First-principles data

[HSE06 at r²SCAN's lattice] monoclinic ZrO2 in P21/c, Ga on Zr's site next to Si on Zr's site, charge -1, C1 symmetry: mean Si–O distance (defect Si to 4 O neighbours) = 1.654 Å